Calculated properties

Al₃CuIrNiY₃ (P6̄2m) was studied in DFT (LDA) (remark: doubtful: it includes the strain energy of another functional's geometry), where its energy per atom referenced to the P6̄ atomic arrangement equals -0.221 meV per atom.